{"formula": "Mg3CdHf4Pt6", "sg": "Pm", "xc": "r2SCAN", "energy of mixing from Mg2Hf2Pt3 and Cd2Hf2Pt3 in the R3m structure [meV/atom]": 7.153}